Simulation summary

[r2SCAN with half a core hole] amorphous Ga2O3, O atom (neighbours Ga at 1.88 Å (which has 5 O), Ga at 1.92 Å (5 O), Ga at 1.96 Å (5 O)), melt-quench model no. 4, without defects, 1 eV smearing, energy calibration from the experimental ZnO peak position (remark: not checked against measurements; a learned potential made the glass): peak cross-section of the O K-edge absorption (1st of 3 peaks) = 1.26 Mb, peak cross-section of the O K-edge absorption (2nd of 3 peaks) = 0.76 Mb, peak cross-section of the O K-edge absorption (3rd of 3 peaks) = 0.96 Mb
[ωB97M-V/SMD//B3LYP-D4 with 12 explicit outer waters] aqueous equilibrium [Ce(C3H3O4)(H2O)7]²⁺ + H2O ⇌ [Ce(C3H2O4)(H2O)8]⁺ + H⁺, ligand, in any protonation state: malonate (remark: this method missed its lab check; the method's mean absolute error on like measurements is 1.6 log units): pKa at 25 °C = 2.6, standard Gibbs energy of reaction at 25 °C = 15.1 kJ/mol
[rev-vdW-DF2] amorphous SiO2 with 4.1 OH per nm², band of the symmetric C-H stretch of CH3 bonded to N (2 modes per cell) at the reacting site after the step O-H* + O-Hf(C5H5)(NMe2)2* → (O)2Hf(C5H5)(NMe2)* + HNMe2 (earlier: HfCp(NMe2)3 binds at O-H and loses NMe2 as HNMe2), 1.5 nm² cell (remark: such values missed their lab check in r2SCAN+rVV10; one small patch, and a learned potential made the glass; the product may have lower forms): harmonic wavenumber (intensity-weighted mean) = 2873 cm-1
[PBE0-D4//rev-vdW-DF2] solid Mg(C8H20N2)(hfac)2 (C8H20N2 has SMILES CCN(CC)CCN(C)C), ordered representation of a disordered molecular crystal, in space group P21/c, primitive cell containing 4 formula units (remark: the same calculation in rev-vdW-DF2 missed its lab check on differences between like compounds): static sublimation energy (no vibrations) = 98.2 kJ/mol, sublimation enthalpy at 298 K (estimated as the static energy minus 2RT) = 93.2 kJ/mol, D4 dispersion part of the static sublimation energy = 107.9 kJ/mol
[HSE06] beta-silicon nitride, Sb(N), N site with 3 Si ligands, mean bond length 1.74 Å, net spin moment 0 μB when the charge is 0 and 1 μB when it is -1 (remark: it has rearranged away from the named sites; one charge is never the lowest (negative U)): transition level above valence band (0/-1) = 4.91 eV, transition level below conduction band (0/-1) = 0.86 eV
[harmonic transition-state theory on r2SCAN+rVV10//rev-vdW-DF2] elementary step Ta(C2H4)Br4* + * → TaBr4* + C2H4* on Al-terminated Al3Ta(110) (remark: the same calculation in rev-vdW-DF2 missed its lab check on barriers): log10 of the forward rate constant in s⁻¹ (200 °C) = 6.8, log10 of the forward rate constant in s⁻¹ (300 °C) = 8.0, log10 of the forward rate constant in s⁻¹ (400 °C) = 8.8, log10 of the backward rate constant in s⁻¹ (300 °C, per site at unit coverages) = 3.6
[ωB97M-V/SMD//B3LYP-D4] aqueous cleavage of the Zn-O bond of Zn(OH)(H2O)2-OZn(OH)(H2O)2 (a cluster model of an oxide of In, Ga, Zn or Sn, such as IGZO or ITO) by HO2⁻ (keeping its O-O bond), microsolvated by 3 extra waters, 1 mol/L etchant, metal binds the entering ligand first (remark: this method missed its lab check; includes the metal's uptake of water; the metal may hold too few waters; forms with a further bridge, which can be much lower, were left out): Gibbs energy of the reactant complex relative to the separated reactants (25 °C) = -26.8 kJ/mol, Gibbs energy of the first transition state relative to the separated reactants (Zn-O forms and H transfer, 25 °C) = -19.4 kJ/mol, Gibbs energy of the intermediate relative to the separated reactants (with the bond whole and a new group other than water on the metal, 25 °C) = -27.6 kJ/mol, Gibbs energy of the second transition state relative to the separated reactants (Zn-O breaks, 25 °C) = -4.0 kJ/mol, Gibbs energy of the product complex relative to the separated reactants (25 °C) = -12.6 kJ/mol
[TASK] In_Al point defect close to the interface of amorphous Al2O3 on amorphous InGaZnO4, 0.2 Å deep in the a-InGaZnO4 layer measured from interface 1, bonded to 5 O (remark: one site in one model; one charge is only metastable; the same calculation in HSE06 missed its lab check): transition level above valence band of amorphous InGaZnO4 (+1/0) = -0.01 eV
[transition-state theory on HSE06-D3(BJ)//r2SCAN+rVV10] O-Ru(CO)3(tmm·H)* on amorphous Al2O3 (7.2 OH nm⁻²) formed by chemisorption of Ru(tmm)(CO)3 at a surface O-H site, reaction Ru(CO)3(tmm·H)* + H2 → Ru(CO)2(tmm·H)(H2)* + CO, surface cell area 1.11 nm², p = 10 Pa (remark: not checked against measurements; a higher saddle may lie on the way; a lower path may exist; one patch of a glass that a learned potential made; the ligand could probably leave far faster unaided; the precursor's own reaction is doubtful; the saddle covers only part of the step; the saddle may be that of another motion; the slab has a lower form; with estimated vibrations): log10 of the net rate per site in s⁻¹, ignoring competing reactions (150 °C) = -9.3, log10 of the net rate per site in s⁻¹, ignoring competing reactions (250 °C) = -6.3, log10 of the net rate per site in s⁻¹, ignoring competing reactions (350 °C) = -4.3, log10 of the net rate per site in s⁻¹, ignoring competing reactions (450 °C) = -2.8
[RPBE//rev-vdW-DF2] reaction Mo(PhEt)2* → Mo(cyclo[C(CHCH3)CHCHCHCHCH])(PhEt)* + H* on Mo(110) precovered with 9.1 O per nm², 1.75 nm² cell, PhEt: ethylbenzene (remark: this method puts whole depositions too far uphill; includes a transfer of charge that depends on the cell, and is probably overstated): reaction energy (each species adsorbed separately) = 0.73 eV
[r2SCAN+rVV10] isolated slab with 6 metal-atom layers built from bulk P42/nmc ZrO2 in the (110) orientation, planes indexed in a 3.6 Å × 3.6 Å × 5.2 Å cell, peroxide-type O adatom coverage of 1 per 26 Å² cell on each face (remark: not checked against measurements; it may have no barrier to the lower form; only metastable): effective coordination number in cation layer 1 (counted from the surface, mean of both faces) = 5.9, effective coordination number in cation layer 2 (counted from the surface, mean of both faces) = 6.7, effective coordination number in cation layer 3 (counted from the surface, mean of both faces) = 6.5
[detailed balance with unit sticking on rev-vdW-DF2] CH3C(CH3)O/Ir(111) adsorption system (remark: this method missed its lab check on binding energies): log10 of the desorption rate constant in s⁻¹ (200 °C) = 10.6, log10 of the desorption rate constant in s⁻¹ (300 °C) = 12.0, log10 of the desorption rate constant in s⁻¹ (400 °C) = 13.0
[RPBE] the Al-terminated θ-CuAl2(110) / L12 Al3Sc(111) junction, listed from the bottom up, matched at 4:3 surface cells, strained by up to 2.1%, close-packed rows parallel (remark: the same calculation in r2SCAN missed its lab check; an idealized interface): work of adhesion (between the lower CuAl2 and the upper Al3Sc) = 1.52 J/m²
[transition-state theory on optB88-vdW//r2SCAN+rVV10] bare Ru(0001), bis(2,4-dimethylpentadienyl)ruthenium adsorbed, 1.01 nm² cell, gas at 10 Pa (remark: not checked against measurements; crowded by its periodic images; the adsorbed molecule has a nearly broken bond): log10 of the equilibrium fractional coverage by the intact molecule, ignoring reactions (250 °C) = 0.0
[r2SCAN] amorphous InGaZnO4 generated with a cooling rate of 270 K/ps, Zn atom (bonded to 4 O at 1.95 to 1.98 Å), defect-free quenched configuration #6 (remark: such values missed their lab check; a learned potential made the glass): quadrupole coupling C_Q of ⁶⁷Zn = 8.2 MHz, field-gradient asymmetry η = 0.68
[harmonic transition-state theory on RPBE//rev-vdW-DF2] H2O* + Cl* → HCl* + OH* on δ-Ni2Si(100) (Ni termination, b < a < c): log10 of the backward rate constant in s⁻¹ (300 °C, per site at unit coverages) = 12.2
[r2SCAN+rVV10] Si0.5Ge0.5(100)-(2×1) surface, each dimer atom capped by one H, etch step (*Si)GeH3 + H(g) → *Si• + GeH4(g) (H• breaking the last Ge-Si back bond, from the Ge side; once the site has reacted with 2 H2), starting geometry around one Ge atom: Ge-H bonds of 1.53, 1.53 and 1.54 Å, Ge-Si bond of 2.39 Å, in a cell of 1.22 nm² (remark: not checked against measurements; one random arrangement of the alloy): reaction energy (from the separated reactants to the separated products) = -1.21 eV, reaction energy (from the separated reactants to the adsorbed products, before desorption) = -1.46 eV, desorption energy of the gaseous product = 0.25 eV
[HSE06 + Boltzmann transport with a constant mean free path] delta-tantalum nitride, cell and coordinates from the r²SCAN meta-GGA (remark: the same calculation in r2SCAN missed its lab check; the lattice has imaginary phonons at 295 K in one or more functionals): ordinary weak-field Hall coefficient at 295 K (negative if electron-like) = -0.462 ×10⁻¹⁰ m³/C
[r2SCAN+rVV10] hydrogenated amorphous silicon carbonitride (SiCN:H) with 39% H (modelled as Si36N22C28H54), reaction Si-N + NH3 → Si-NH2 + H-N of one molecule with one Si-N bond, at one 1.77 Å bond picked for a low transition state, with the attacked Si bonded to 3 N and 1 C, and the leaving N to 3 Si at angles of 118° and 122° to the bond (remark: this method missed its lab check on reaction energies; the glass is a bond-switching model): free energy of reaction (each gas at 1 bar, 25 °C) = 0.05 eV, free energy of reaction (each gas at 1 bar, 400 °C) = 0.66 eV, free energy of reaction (each gas at 1 bar, 900 °C) = 1.41 eV
[rev-vdW-DF2] 1,2,4-triazole adsorbed on bare W(110), coverage 0.88 × 10¹⁴ cm⁻², molecular state (remark: the same calculation in r2SCAN+rVV10 missed its lab check): adsorption energy (negative if bound) = -2.21 eV
[HSE06] N_Se in free-standing monolayer 2H-WSe2: most stable charge with Fermi level in mid gap = -1 e, highest stable charge = 0.00 e, lowest stable charge = -1 e
[r2SCAN+rVV10] F-adsorbed monolayer MoS2 at a coverage of 5.7 F nm⁻², 1.40 nm² supercell (remark: a rebuilt layer, which a real surface needn't reach; its electronic state is in doubt): mean Bader charge before the modification (lifted surface S bonded to 1 F of the added atoms) = -0.66 e, mean Bader charge after the modification (lifted surface S bonded to 1 F of the added atoms) = 0.61 e, mean length of the intact back bonds to Mo before the modification (lifted surface S bonded to 1 F of the added atoms) = 2.403 Å, mean length of the intact back bonds to Mo after the modification (lifted surface S bonded to 1 F of the added atoms) = 2.675 Å
[r2SCAN+rVV10] Si(111):Cl, reaction SiH3(g) + Cl* → SiH3Cl(g) (abstraction by a radical) at a surface Si atom, cell area 1.15 nm² (remark: so low a frequency is only rough): lower bound on the transition state's imaginary frequency = 194 cm-1
[optB88-vdW//rev-vdW-DF2] H2O adsorbed on Al/Ir-terminated IrAl(110) (remark: the same calculation in rev-vdW-DF2 missed its lab check on binding energies): harmonic free energy of adsorption at 10 Pa (200 °C) = 0.47 eV, harmonic free energy of adsorption at 10 Pa (300 °C) = 0.69 eV, harmonic free energy of adsorption at 10 Pa (400 °C) = 0.90 eV
[PBE0-D3(BJ)//ωB97X-D3(BJ)] gas-phase dissociative ionization e⁻ + RuCpMe(CO) → RuCp(CO) + CH3⁺ + 2 e⁻ (remark: not checked against measurements): thermochemical threshold energy at 0 K = 12.43 eV
[PBE0-D3(BJ)//ωB97X-D3(BJ)] the gas-phase dissociative electron attachment e⁻ + OiPr → MeCHO + CH3⁻, parent molecule: isopropoxyl radical (remark: not checked against measurements): thermochemical threshold energy at 0 K = 0.48 eV
[HSE06 on r2SCAN geometries] amorphous In-Ga-Zn oxide (In:Ga:Zn = 3:1:1), In atom (bonded to 5 O; to 6 O without the defect; 3.75 Å from the defect) at an O vacancy holding two H (charge 0; as two H on metals; the missing O was bonded to 3 In and 1 Ga; nearest metals Ga at 1.8 Å, In at 2.3 Å, In at 2.7 Å, In at 2.7 Å and In at 3.4 Å) (remark: such values missed their lab check, which had only other elements; a learned potential made the glass): quadrupole coupling C_Q of ¹¹⁵In = 219 MHz
[r2SCAN+rVV10] hydroxylated monoclinic-phase HfO2 (-111), OH site density 2.3 per nm² terminal plus 2.3 per nm² bridging, reaction O-H* + SiMe3(OMe) → O-SiMe3* + MeOH (first ligand exchange), 1.31 nm² supercell (remark: the saddle covers only part of the step): zero-point correction to the activation barrier (from the adsorbed state) = -0.03 eV, zero-point correction to the transition-state energy (relative to the separated reactants) = -0.03 eV
[RPBE + transition-state theory with a kT/h prefactor] Si dangling bond backed by three Si atoms near the interface of SiO2 on Si0.75Ge0.25(001) under strain to Si, 0.8 Å into the Si0.75Ge0.25 from interface 2, total charge 0, reaction: Si-F + H2O → Si-OH + HF (remark: one path at one site in one model; may include a change elsewhere in the stack; not checked against measurements): log10 of the zero-point-corrected forward rate per second (at 125 °C) = 4.9, log10 of the zero-point-corrected forward rate per second (at 400 °C) = 8.4, log10 of the zero-point-corrected reverse rate per second (at 125 °C) = 8.8, log10 of the zero-point-corrected reverse rate per second (at 400 °C) = 10.7
[optB88-vdW//rev-vdW-DF2] surface reaction SiHCH2CHCH2_ads → CH2CHCH2_ads + SiH_ads at the Co/Si-terminated (100) surface of CoSi (remark: not checked against measurements): reaction energy (each species adsorbed separately) = 0.29 eV
[LAK on r2SCAN geometries] amorphous In-Ga-Zn-O (In:Ga:Zn = 1:3:2), O atom (bonded to 1 In and 3 Zn; 3.73 Å from the defect) at an O vacancy holding two H (charge +2; as one H on metal and a hydroxyl; the missing O was bonded to 2 Ga and 1 Zn; nearest metals Ga at 1.7 Å, Zn at 1.9 Å, Ga at 2.5 Å, Ga at 3.1 Å and In at 3.5 Å) (remark: such values missed their lab check; a learned potential made the glass): quadrupole coupling C_Q of ¹⁷O = 2.22 MHz
[transition-state theory on RPBE with rev-vdW-DF2's prefactor] one adsorbed W atom on the bare (110) surface of RuAl (remark: the same calculation in r2SCAN+rVV10 missed its lab check on barriers): rate per path of hopping in the easiest direction (25 °C) = 6.1e-15 s⁻¹, rate per path of hopping in the easiest direction (100 °C) = 1.4e-09 s⁻¹, rate per path of hopping in the easiest direction (250 °C) = 0.0017 s⁻¹, rate per path of hopping in the easiest direction (400 °C) = 4.2 s⁻¹